Calculated properties

| Crystal | System | Theory | Remark | Result |
|---|---|---|---|---|
| diamond(111) with H on all top C atoms, one apiece | etch step (*C)3CH + I(g) → (*C)3C• + HI(g) (I• taking H), 0.88 nm² slab cell | HSE06-D3(BJ)//r2SCAN+rVV10 with a ωB97M-V cluster correction | not checked against measurements; without the halogen atom's spin-orbit coupling | energy change of reaction, separated reactants to products after desorption 1.28 eV |
| the reaction Mo(N(CH3)2)2* + H* → Mo(N(CH3)2)* + HN(CH3)2* on Mo/Si-terminated tetragonal MoSi2(110) | - | optB88-vdW//rev-vdW-DF2 | this method puts whole depositions too far uphill | reaction energy for separately adsorbed reactants and products 0.65 eV |
| H₂* + Cl* → HCl* + H* on Mo(321) predosed to 7.2 Cl per nm² | slab cell with a surface area of 1.11 nm² | optB88-vdW//rev-vdW-DF2 | not checked against measurements | reaction energy for separately adsorbed reactants and products 1.06 eV |
| elementary step AlH₃F* → AlH₃* + F* on D0₂₃-type ZrAl₃(110) with Al termination | - | optB88-vdW//rev-vdW-DF2 | this method puts whole depositions too far uphill | reaction energy for separately adsorbed reactants and products -0.21 eV |
| AlH₂Cl(ads) → AlH₂(ads) + Cl(ads) on Al-terminated Ni₂Al₃(10-11) | - | rev-vdW-DF2 | this method puts whole depositions too far uphill | reaction energy for separately adsorbed reactants and products -0.12 eV |
| bond cleavage in SiH₃CH₃* giving SiH₂CH₃* + H* on Si-terminated C54-TiSi₂(111) after preadsorption of 5.9 I atoms nm⁻² | slab cell with a surface area of 1.36 nm² | rev-vdW-DF2 | not checked against measurements; the surface itself rearranges; the layer has a lower arrangement that the search missed | reaction energy for separately adsorbed reactants and products -0.24 eV |
| CH₃OH* → CH₂OH* + H* on Rh(111) precovered with 11.9 F/nm² | slab cell with a surface area of 1.01 nm² | rev-vdW-DF2 | not checked against measurements; includes a transfer of charge that depends on the cell, and is probably overstated | reaction energy for separately adsorbed reactants and products 0.37 eV |
| adsorbate-free GaN(10-10) | etch step (*N)2(*NH)GaBr → the surface without it + GaBr(g) (GaBr leaving; once the site has reacted with 1 HBr), A_cell = 0.99 nm² | RPBE//r2SCAN+rVV10 | not checked against measurements; it's only for a move to another site | reaction energy to the adsorbed final state, before desorption 2.67 eV |
| elementary step *SiClI → *SiCl + *I on the Ni/Si-terminated (010) facet of NiSi in the cell setting with b < a < c | - | rev-vdW-DF2 | not checked against measurements | reaction energy for separately adsorbed reactants and products -0.35 eV |
| NH₂(a) → NH(a) + H(a) on Si-terminated t-WSi₂(112) predosed to a coverage of 7.2 N atoms/nm² | slab cell with a surface area of 1.24 nm² | r2SCAN+rVV10//rev-vdW-DF2 | not checked against measurements; the surface itself rearranges | reaction energy for separately adsorbed reactants and products -0.06 eV |
| dissociation of adsorbed Mo(N(CH₃)₂)3 into adsorbed Mo(N(CH₃)₂)2 and N(CH₃)₂ on Si-terminated Mo₅Si₃(110) | - | r2SCAN+rVV10//rev-vdW-DF2 | this method puts whole depositions too far uphill | reaction energy for separately adsorbed reactants and products -1.22 eV |
| bare W(110) | etch step CH3F(g) → CH3 (on 3 W) + F (on 1 W) (CH3F breaking its C-F bond), 1.13 nm² cell | rev-vdW-DF2//r2SCAN+rVV10 | not checked against measurements | reaction energy relative to the separated reactants -2.56 eV |